Compound  Space group  Method  ΔE$_{mix}$ vs. I-4 Si$_{5}$CGe$_{4}$ and I-4 Sn$_{5}$CGe$_{4}$ [meV atom⁻¹]
Sn$_{4}$SiCGe$_{4}$  P1  DFT-PBEsol  1.442